Computed values

Formula; Space group; Theory; Formation energy from the elements [eV atom⁻¹]
Hf7Rh6; #166; MACE-MPA-0 (machine-learned potential); -0.7